Calculated properties

the reaction Ru(CH2CHCHCH2)(PhEt)* → Ru(CH2CHCHCH2)* + PhEt* on Ru(10-15) precovered with 5.9 O per nm² (1.69 nm² cell, PhEt: ethylbenzene) was studied in rev-vdW-DF2 (remark: this method missed its lab check on clean surfaces' barriers; the layer rearranges into a higher form than its reference, and a lower one may exist; the search may have missed a lower arrangement of the layer; a lower path, on which other bonds change too, may exist; the clean surface's value is doubtful; only an estimate, as no saddle converged), where its change in transition-state energy from the clean surface, with both energies relative to the gas equals 1.98 eV.
Within rev-vdW-DF2, hydrogen transfer to the surface (Si<sub>3</sub>H<sub>8</sub>* → SiH<sub>3</sub>SiHSiH<sub>3</sub>* + H*) on tetragonal WSi<sub>2</sub>(112) with Si termination and an initial Si adatom density of 9.6 nm⁻² (in-plane cell area 1.24 nm²) (remark: this method missed its lab check on clean surfaces' barriers; it binds differently on the clean surface) is found to have a change in transition-state energy from the clean surface, with both energies relative to the gas of -0.27 eV.
Within optB88-vdW//rev-vdW-DF2, the reaction IrF6* → IrF5* + F* on Ir(211) precovered with 3.7 B per nm² (1.09 nm² cell) (remark: the same calculation in rev-vdW-DF2 missed its lab check on clean surfaces' barriers; the clean surface was searched harder than the layer; the clean surface's value is doubtful; further bonds break past the saddle) is found to have a change in transition-state energy from the clean surface, with both energies relative to the gas of -1.28 eV.
the reaction Ni(dmap)2* → Ni(CH3N(CH3)CHCH(CH3)O)(dmap)* + H* on Ni/Si-terminated NiSi(111) precovered with 2.6 Si per nm² (1.54 nm² cell, dmap: 1-dimethylamino-2-propoxide) was studied in r²SCAN+rVV10//rev-vdW-DF2 (remark: the same calculation in rev-vdW-DF2 missed its lab check on clean surfaces' barriers; the clean surface was searched harder than the layer; it binds differently on the clean surface), where its change in transition-state energy from the clean surface, with both energies relative to the gas equals 3.06 eV.
Within r²SCAN+rVV10//rev-vdW-DF2, Mo(PF<sub>3</sub>)<sub>6</sub>* → Mo(PF<sub>3</sub>)<sub>5</sub>* + PF<sub>3</sub>* on Mo(110) precovered with 4.6 N atoms/nm² (in-plane cell area 1.75 nm²) (remark: the same calculation in rev-vdW-DF2 missed its lab check on clean surfaces' barriers; the layer rearranges into a higher form than its reference, and a lower one may exist; the search may have missed a lower arrangement of the layer; only an estimate, as no saddle converged; the clean surface's cell may differ in width; the clean surface's value is doubtful) is found to have a change in transition-state energy from the clean surface, with both energies relative to the gas of 0.95 eV.
Within r²SCAN+rVV10//rev-vdW-DF2, the reaction SiH3N(CH3)2* → SiH2N(CH3)2* + H* on Si-terminated C54-TiSi2(111) precovered with 5.9 I per nm² (1.36 nm² cell) (remark: the same calculation in rev-vdW-DF2 missed its lab check on clean surfaces' barriers; the layer has a lower arrangement that the search missed; the saddle has no imaginary mode on a rigid slab; the surface itself rearranges; it binds differently on the clean surface) is found to have a change in transition-state energy from the clean surface, with both energies relative to the gas of 1.41 eV.
Within r²SCAN+rVV10//rev-vdW-DF2, splitting of AlH<sub>3</sub>(N(CH<sub>3</sub>)<sub>3</sub>)* into AlH<sub>3</sub>* and N(CH<sub>3</sub>)<sub>3</sub>* on the Rh(111) surface precovered with 9.9 F per nm² (in-plane cell area 1.01 nm²) (remark: the same calculation in rev-vdW-DF2 missed its lab check on clean surfaces' barriers; the energy of spin polarization is rev-vdW-DF2's; the clean surface was searched harder than the layer; the slab's lower magnetic state isn't used) is found to have a change in transition-state energy from the clean surface, with both energies relative to the gas of 1.30 eV.
Within rev-vdW-DF2, the reaction MoF* → Mo* + F* on Si-terminated Mo3Si(110) precovered with 14.8 Si per nm² (1.35 nm² cell) (remark: this method missed its lab check on clean surfaces' barriers; the layer has a lower arrangement that the search missed; the barrier may be too high, as the path starts above the reactants' lowest state; the saddle has no imaginary mode on a rigid slab; the surface itself rearranges; a lower path, on which other bonds change too, may exist) is found to have a change in transition-state energy from the clean surface, with both energies relative to the gas of -0.57 eV.
Within r²SCAN+rVV10//rev-vdW-DF2, the reaction Cu(Me-amd)* → Cu* + Me-amd* on Al-terminated θ-CuAl2(001) precovered with 2.2 Me-amd per nm² (1.83 nm² cell, Me-amd: N,N'-dimethylacetamidinate) (remark: the same calculation in rev-vdW-DF2 missed its lab check on clean surfaces' barriers; the layer has a lower arrangement that the search missed; the saddle has no imaginary mode on a rigid slab; the surface itself rearranges; the clean surface was searched harder than the layer; the clean surface's cell may differ in width) is found to have a change in transition-state energy from the clean surface, with both energies relative to the gas of -0.24 eV.
SiHCl<sub>3</sub>* dissociating to SiHCl<sub>2</sub>* and Cl* on δ-Ni<sub>2</sub>Si(100) (b < a < c), Ni-terminated and precovered with 22.9 Ni/nm² (in-plane cell area 1.05 nm²) was studied in r²SCAN+rVV10//rev-vdW-DF2 (remark: the same calculation in rev-vdW-DF2 missed its lab check on clean surfaces' barriers; may include the slab's own magnetism; the saddle is mainly another motion than the bond's breaking; it binds differently on the clean surface), where its change in transition-state energy from the clean surface, with both energies relative to the gas equals 0.72 eV.
cleavage of SiCl<sub>4</sub>* into SiCl<sub>3</sub>* and Cl* on CoSi(100) with Co/Si termination and 1.9 preadsorbed Cp per nm² (in-plane cell area 1.56 nm²) was studied in optB88-vdW//rev-vdW-DF2 (remark: the same calculation in rev-vdW-DF2 missed its lab check on clean surfaces' barriers; DFT didn't follow the whole path; the clean surface's cell may differ in width), where its change in transition-state energy from the clean surface, with both energies relative to the gas equals -0.29 eV.
Within RPBE//rev-vdW-DF2, the reaction AlH3(N(CH3)3)* → AlH3* + N(CH3)3* on Al/Co-terminated CoAl(110) precovered with 14.3 Al per nm² (in-plane cell area 0.91 nm²) (remark: the clean surface was searched harder than the layer) is found to have a change in transition-state energy from the clean surface, with both energies relative to the gas of 1.50 eV.
Within r²SCAN+rVV10//rev-vdW-DF2, the reaction SiH3CH3* → CH3* + SiH3* on Si-terminated TaSi2(10-12) precovered with 11.8 Si per nm² (1.53 nm² cell) (remark: the same calculation in rev-vdW-DF2 missed its lab check on clean surfaces' barriers; the clean surface's value is doubtful) is found to have a change in transition-state energy from the clean surface, with both energies relative to the gas of 0.86 eV.
Within RPBE//rev-vdW-DF2, the reaction TiCl4* → TiCl3* + Cl* on Al-terminated γ-TiAl(110) precovered with 6.6 C2H5 per nm² (in-plane cell area 1.37 nm²) (remark: the saddle has no imaginary mode on a rigid slab; the surface itself rearranges; the layer rearranges into a higher form than its reference, and a lower one may exist; may include a further rebuilding of the surface; it binds differently on the clean surface) is found to have a change in transition-state energy from the clean surface, with both energies relative to the gas of 3.44 eV.
the reaction Ru(dmbd)(CO)3* → Ru(dmbd)(CO)2* + CO* on Al-terminated RuAl(100) precovered with 1.2 dmbd per nm² (1.61 nm² cell, dmbd: 2,3-dimethylbutadiene) was studied in r²SCAN+rVV10//rev-vdW-DF2 (remark: the same calculation in rev-vdW-DF2 missed its lab check on clean surfaces' barriers; the barrier may be far too high, as the path may not begin at the reactant's lowest pose; the saddle has no imaginary mode on a rigid slab; it binds differently on the clean surface), where its change in transition-state energy from the clean surface, with both energies relative to the gas equals 0.14 eV.
surface Al(CH<sub>3</sub>)<sub>3</sub> splitting into Al(CH<sub>3</sub>)<sub>2</sub> and CH<sub>3</sub>, all adsorbed, on Al/Rh-terminated RhAl(110) precovered with 5.9 Cl per nm² (in-plane cell area 1.01 nm²) was studied in RPBE//rev-vdW-DF2 (remark: the layer rearranges into a higher form than its reference, and a lower one may exist; the clean surface's value is doubtful), where its change in transition-state energy from the clean surface, with both energies relative to the gas equals 1.30 eV.
Within optB88-vdW//rev-vdW-DF2, Si<sub>2</sub>H<sub>6</sub>* dissociation into SiH<sub>3</sub>SiH<sub>2</sub>* and H* on Si-terminated NiSi<sub>2</sub>(111) with 9.5 preadsorbed Cl atoms per nm² (in-plane cell area 1.15 nm²) (remark: the same calculation in rev-vdW-DF2 missed its lab check on clean surfaces' barriers; the surface itself rearranges; the layer rearranges into a higher form than its reference, and a lower one may exist; it binds differently on the clean surface) is found to have a change in transition-state energy from the clean surface, with both energies relative to the gas of 1.12 eV.
Within RPBE//rev-vdW-DF2, the reaction SiH<sub>2</sub>I<sub>2</sub>* → SiH<sub>2</sub>I* + I* on Ru/Si-terminated CsCl-type RuSi(110) precovered with 7.2 Cl per nm² (in-plane cell area 0.97 nm²) (remark: the surface itself rearranges; only an estimate, as no saddle converged; it binds differently on the clean surface; the clean surface's value is doubtful) is found to have a change in transition-state energy from the clean surface, with both energies relative to the gas of 2.15 eV.
Within r²SCAN+rVV10//rev-vdW-DF2, AlH(CH<sub>3</sub>)<sub>2</sub>* → Al(CH<sub>3</sub>)<sub>2</sub>* + H* on Al<sub>3</sub>Ti(110), Al-terminated, 3.6 N(CH<sub>3</sub>)<sub>2</sub> nm⁻² precoverage (in-plane cell area 1.4 nm²) (remark: the same calculation in rev-vdW-DF2 missed its lab check on clean surfaces' barriers; the layer rearranges into a higher form than its reference, and a lower one may exist; only an estimate, as no saddle converged; it binds differently on the clean surface; the top lies below the separated reactants or products) is found to have a change in transition-state energy from the clean surface, with both energies relative to the gas of -0.07 eV.
Within r²SCAN+rVV10//rev-vdW-DF2, the reaction Pt(CH2CHCH2)2* → Pt(CH2CHCH2)* + CH2CHCH2* on Si-terminated PtSi(011) (axes b < a < c) precovered with 3.8 N(CH3)2 per nm² (1.58 nm² cell) (remark: the same calculation in rev-vdW-DF2 missed its lab check on clean surfaces' barriers; it binds differently on the clean surface) is found to have a change in transition-state energy from the clean surface, with both energies relative to the gas of 1.77 eV.
the reaction Si3H8* → SiH3SiH2SiH2* + H* on Si-terminated NbSi2(10-12) precovered with 16.3 F per nm² (1.53 nm² cell) was studied in optB88-vdW//rev-vdW-DF2 (remark: the same calculation in rev-vdW-DF2 missed its lab check on clean surfaces' barriers; the layer has a lower arrangement that the search missed; the barrier may be far too high, as the path may not begin at the reactant's lowest pose; the surface itself rearranges; counts from the reactant's rearranged layer; the top may be too high, as its layer is in a higher form than the reactant's; may include a further rebuilding of the surface; it binds differently on the clean surface), where its change in transition-state energy from the clean surface, with both energies relative to the gas equals 2.55 eV.
Within optB88-vdW//rev-vdW-DF2, the reaction Mo((CH3)3CN)2(N(CH3)2)2* → Mo(CH3C(CH2)(CH3)N)((CH3)3CN)(N(CH3)2)2* + H* on Si-terminated tetragonal MoSi2(112) precovered with 4.8 Cl per nm² (in-plane cell area 1.65 nm²) (remark: the same calculation in rev-vdW-DF2 missed its lab check on clean surfaces' barriers; the surface itself rearranges; the layer rearranges into a higher form than its reference, and a lower one may exist; it binds differently on the clean surface) is found to have a change in transition-state energy from the clean surface, with both energies relative to the gas of 1.43 eV.